Within DFT (r2SCAN), Ag2HfSe3 [Imm2, No. 44] (remark: doubtful) is found to have an average electron effective mass of 0.68 m₀.

Within MS0, Sc4Co [I4/m, No. 87] is found to have a near-Fermi-level density of states (DOS, window half-width ≈ 0.2 eV) of 1.098 states/eV per atom.

AgCu3Al2 [Cmmm, No. 65] was studied in DFT (r2SCAN) (remark: without LO-TO splitting), where its highest phonon wavenumber at q = 0 (without LO–TO splitting) equals 335 cm⁻¹.

Hf2O [P-3m1, No. 164] was studied in DFT-PBEsol, where its second-order elastic constant C13 equals 127.0 GPa, its second-order elastic constant C33 equals 328.6 GPa, its second-order elastic constant C44 equals 119.3 GPa, its Poisson's ratio (Hill) equals 0.260, its polycrystalline longitudinal elastic wave velocity vl equals 4.963 km/s and its transverse acoustic velocity vT in polycrystalline form equals 2.826 km/s.

Cs2KTlF4 [Cm] was studied in rev-vdW-DF2 (remark: doubtful: it includes the strain energy of another functional's geometry), where its enthalpy of mixing ΔH_mix from the R3m end members Cs3TlF4 and K3TlF4 equals 32.11 meV per atom.

Within r²SCAN+D3(BJ)-ATM+SOC, BiGa3S2Te4 [R3m, No. 160] (remark: doubtful: it includes the strain energy of another functional's geometry) is found to have an enthalpy of formation of -0.25 eV per atom.

BaGa2Se2Te2 [Cccm, No. 66] was studied in hybrid DFT (HSE06), where its average electron effective mass equals 0.34 m₀.

LaPtCu2 [R3m] (on the lattice of LaNiCu2) was studied in hybrid DFT (HSE06), where its lowest q = 0 optical phonon frequency ν_opt (minus sign if imaginary) equals 88.58 cm⁻¹.

Within DFT-PBEsol, Co2Fe [C2/c, No. 15] (+2.4% [010] uniaxial strain, lateral dimensions fixed) is found to have a net magnetic moment μ of 1.88 μ_B/atom.

Within SOGGA, PSeBr [R3m, No. 160] is found to have an average electron effective mass of 0.41 m₀.

MgY2O4 [Imma] was studied in DFT (r2SCAN), where its computed direct band gap equals 4.234 eV.

CaPdRuGe2 [I-4m2, No. 119] was studied in PET-OMat-S (machine-learned potential), where its second-order elastic constant C44 equals 46.21 GPa, its Poisson's ratio (Hill) equals 0.285, its polycrystalline longitudinal elastic wave velocity vl equals 4.834 km/s, its transverse acoustic velocity vT in polycrystalline form equals 2.651 km/s and its Debye temperature (elastic) equals 331.9 K.

HgZn2Te3 [C2221] was studied in PET-OMat-S (machine-learned potential) (remark: without LO-TO splitting), where its highest phonon wavenumber at q = 0 (without LO–TO splitting) equals 173 cm⁻¹.

RbNa2Sc3S6 [Cm, No. 8] was studied in DFT-PBEsol, where its volume per atom equals 21.5 Å^3/atom.

Within DFT-PBEsol, Sc4HfZrIn2 [I4/mmm] is found to have an enthalpy of formation of -0.27 eV per atom.

rhombohedral nickel trifluoride [R-3c, No. 167] was studied in DFT (r2SCAN), where its volume per atom equals 10.6 Å^3/atom.

Experiment gives Mo3Sn (Pm-3n) a = 5.094 Å (A15). A15 Mo3Sn [Pm-3n, No. 223] was studied in DFT (r2SCAN), where its D_calc equals 10.22 g/cm³, its mean nearest-neighbour (NN) spacing equals 2.622 Å, its lattice parameter along the a axis equals 5.094 Å and its average nearest-neighbor distance at the 12-coordinate Sn site equals 2.847 Å.

Hf2ZrRh [P4/mmm, No. 123] ([110] axis strained uniaxially by +0.8%) was studied in DFT-PBEsol, where its volume per atom equals 19.2 Å^3/atom.

ordered Mg0.5Hg0.5Se [I-42d, No. 122] was studied in DFT-PBEsol, where its lowest q = 0 optical phonon frequency ν_opt (minus sign if imaginary) equals 28.04 cm⁻¹, its average κL at 300 K equals 1.097 W/m·K, its 300 K lattice thermal conductivity (LTC) transverse to the c axis equals 1.095 W/m·K and its orientation-averaged phonon thermal conductivity at 300 K for isotopically pure material equals 1.105 W/m·K.

Ba2Sb2Se5 [P21/c, No. 14] was studied in DFT-PBEsol, where its volume per atom equals 31.0 Å^3/atom.

FeNi2Te4 [C2/m, No. 12] was studied in DFT (r2SCAN), where its mean first-shell distance at the Te site equals 2.610 Å.

Within hybrid DFT (HSE06), SbSeO [I4/mmm, No. 139] (remark: doubtful) is found to have an average electron effective mass of 0.27 m₀.

Within DFT-PBEsol, CaSnSeO6 [P312, No. 149] is found to have a volume per atom of 12.6 Å^3/atom.

zirconium ditelluride [R-3m, No. 166] was studied in HSEsol, where its computed E_gap equals 0.00 eV.